formula & case & theory & remark & result \\
\hline
gaseous ZrOI2 & name: diiodooxozirconium & G0W0@ωB97X-D3(BJ)//ωB97X-D3(BJ) & not checked against measurements & vertical ionization energy from occupied level 1 (counted from the HOMO, degenerate levels as one) 10.1 eV; vertical ionization energy from occupied level 2 (counted from the HOMO, degenerate levels as one) 10.4 eV; vertical ionization energy from occupied level 3 (counted from the HOMO, degenerate levels as one) 10.7 eV; vertical ionization energy from occupied level 4 (counted from the HOMO, degenerate levels as one) 11.6 eV; vertical ionization energy from occupied level 5 (counted from the HOMO, degenerate levels as one) 12.3 eV; vertical ionization energy from occupied level 6 (counted from the HOMO, degenerate levels as one) 12.5 eV \\
fluorinated monoclinic HfO$_{2}$($\bar{1}$11) surface at a F coverage of 18.3 nm⁻² & ligand transfer F* + SiCl(CH3)3 → Cl* + SiF(CH3)3, which hands Cl to a top Hf atom (originally bonded to 5 F and 3 O), periodic surface cell, 1.31 nm² in area & HSE06-D3(BJ)//r2SCAN+rVV10 & not checked against measurements; a surface atom is also pulled from its site; the product has a lower form; the starting site has a lower form; the surface is metastable, as it has a lower form & net reaction energy including product desorption, relative to the separated reactants 0.40 eV; energy to desorb the gaseous product 0.44 eV \\
solid Mg(C8H20N2)(hfac)2 (C8H20N2 has SMILES CCN(CC)CCN(C)C) & type: molecular crystal, space group: P21/c, Z (primitive): 4, model: ordered (actual crystal disordered) & r2SCAN+rVV10//rev-vdW-DF2 & the same calculation in rev-vdW-DF2 missed its lab check on differences between like compounds & ΔH$_{sub}$(298 K) 134.6 kJ/mol \\
the reactant complex of the gas-phase ligand exchange Sb(N(CH3)2)3 + SiH2Cl2 → Sb(N(CH3)2)2Cl + SiH2ClN(CH3)2 & singlet & r2SCAN-D4//ωB97X-D3(BJ) & not checked against measurements & H − H(separated reactants) at 298 K -28.5 kJ/mol \\
reaction AlH3(N(CH3)3)* → AlH3* + N(CH3)3* on Al/Sc-terminated Al3Sc(111) precovered with 3.0 (Cp) per nm² & slab area 2.03 × 10⁻¹⁴ cm² per cell & harmonic transition-state theory on optB88-vdW//rev-vdW-DF2 & the same calculation in rev-vdW-DF2 missed its lab check on clean surfaces' barriers; may include a further rebuilding of the surface; no saddle was found on the path; may be too fast, as any rise to the separated fragments isn't counted & log10 γ (reaction probability per gas-phase collision with the surface, no blocking by the layer, 300 °C) 0.0 \\
F-transfer step from adsorbed PFO to the Co(0001) surface, PFO* → PO* + F* & - & r2SCAN+rVV10//rev-vdW-DF2 & not checked against measurements & ΔE$_{rxn}$ (species adsorbed separately) -0.16 eV \\
Mo(N(CH3)2)4 adsorbed on Si-terminated tetragonal MoSi2(112) precovered with 1.2 N(CH3)2 per nm² & slab area 1.65 × 10⁻¹⁴ cm² per cell & rev-vdW-DF2 & - & net Bader charge of the adsorbate -0.74 e; change in surface work function after adsorption -0.74 eV; upper end of the adsorbate's harmonic vibrational spectrum 3048 cm⁻¹ \\
Si & complex of In at a substitutional site and Pt at a substitutional site, charge state 0, total spin 1/2, point group approx. Cs & HSE & - & net spin magnetization summed over all In sites 0.01 electrons; net spin magnetization summed over all Pt sites 0.19 electrons; net spin magnetization summed over all Si sites 0.80 electrons \\